Computed values

## CCl₂P₂Sr₂ in C2/m, No. 12, -3% equibiaxial strain in (001)
PW91 results
lowest q = 0 optical phonon frequency ν_opt (minus sign if imaginary): 49.79 cm⁻¹

## MoN₃Ti₂ in P3̄m1, No. 164
PBE results
lowest q = 0 optical phonon frequency ν_opt (minus sign if imaginary): 139.6 cm⁻¹

## CdHgSe2 in P3m1
PBE results
lowest q = 0 optical phonon frequency ν_opt (minus sign if imaginary): 27.85 cm⁻¹

## Cd₂SSe in P3m1, No. 156, -2.4% equibiaxial strain in (0001)
PBE results
lowest q = 0 optical phonon frequency ν_opt (minus sign if imaginary): 38.00 cm⁻¹

## Cl₃In₂K in Immm, No. 71
PBEsol results
lowest q = 0 optical phonon frequency ν_opt (minus sign if imaginary): -55.93 cm⁻¹
average ε_∞: 4.447
long-wavelength refractive index n_∞ averaged over polarisation directions: 2.109

## CdTe, [001] axis strained uniaxially by -1%
PBE results
lowest q = 0 optical phonon frequency ν_opt (minus sign if imaginary): 143.6 cm⁻¹

## CN₂VZr₂ in P3̄m1, No. 164
SevenNet-0 (machine-learned potential) results
lowest q = 0 optical phonon frequency ν_opt (minus sign if imaginary): 61.67 cm⁻¹

## IrPtW₂ in Pmm2, No. 25
PET-MAD-S 1.6 (machine-learned potential) results
lowest q = 0 optical phonon frequency ν_opt (minus sign if imaginary): 80.18 cm⁻¹

## NiRuSi₂ in P4/mmm, No. 123
PBE results
lowest q = 0 optical phonon frequency ν_opt (minus sign if imaginary): 117.2 cm⁻¹

## CrSe₂ in P6₃/mmc, No. 194, -2% equibiaxial strain in (0001)
LDA results
lowest q = 0 optical phonon frequency ν_opt (minus sign if imaginary): 27.27 cm⁻¹

## beta-tridymite SiO2 in P63/mmc, +1.6% uniaxial strain along [0001]
Vashishta (force field) results
lowest q = 0 optical phonon frequency ν_opt (minus sign if imaginary): -149.3 cm⁻¹

## MoSSe, sheet, -2% biaxial strain in its plane
GFN1-xTB (tight binding) results
lowest q = 0 optical phonon frequency ν_opt (minus sign if imaginary): 106.5 cm⁻¹

## C₂HfZr in P4/mmm, No. 123, [100] axis strained uniaxially by -3%
PBE results
lowest q = 0 optical phonon frequency ν_opt (minus sign if imaginary): 179.5 cm⁻¹

## AlGaN₂ in P3m1, No. 156
SevenNet-0 (machine-learned potential) results
lowest q = 0 optical phonon frequency ν_opt (minus sign if imaginary): 179.8 cm⁻¹

## Ir₂P in Fm3̄m, No. 225
MACE-MPA-0 (machine-learned potential) results
lowest q = 0 optical phonon frequency ν_opt (minus sign if imaginary): 183.9 cm⁻¹

## FLi₂ in P3̄m1, No. 164
PBE+SOC results
lowest q = 0 optical phonon frequency ν_opt (minus sign if imaginary): 237.8 cm⁻¹

## In₂PSb in P4̄m2, No. 115
PET-OMAD-S (machine-learned potential) results
lowest q = 0 optical phonon frequency ν_opt (minus sign if imaginary): 49.18 cm⁻¹

## AlO₃Y in P3m1, No. 156
vdW-DF-cx results
lowest q = 0 optical phonon frequency ν_opt (minus sign if imaginary): 149.9 cm⁻¹

## BaSrZrSnO6 in I-4
PBE results
lowest q = 0 optical phonon frequency ν_opt (minus sign if imaginary): -47.03 cm⁻¹
average ε_∞: 4.497
long-wavelength refractive index n_∞ averaged over polarisation directions: 2.121
signed birefringence (n_ε − n_ω): 0.022

## InPS₂ in P6̄m2, No. 187
PET-MAD-S 1.6 (machine-learned potential) results
lowest q = 0 optical phonon frequency ν_opt (minus sign if imaginary): -33.15 cm⁻¹

## NiSi₂ in Fm3̄m, No. 225, +2.4% (001) biaxial strain, out-of-plane dimension fixed
GFN1-xTB (tight binding) results
lowest q = 0 optical phonon frequency ν_opt (minus sign if imaginary): 130.9 cm⁻¹

## 1T-Te₂Ti
optB88-vdW results
lowest q = 0 optical phonon frequency ν_opt (minus sign if imaginary): 100.4 cm⁻¹

## AlN₂Sc in P6̄m2, No. 187, with the lattice vectors of GaAlN₂
PET-OMAD-S (machine-learned potential) results
lowest q = 0 optical phonon frequency ν_opt (minus sign if imaginary): -244.2 cm⁻¹

## KLiNb₂O₆ in R32, No. 155
PBEsol results
lowest q = 0 optical phonon frequency ν_opt (minus sign if imaginary): -187.3 cm⁻¹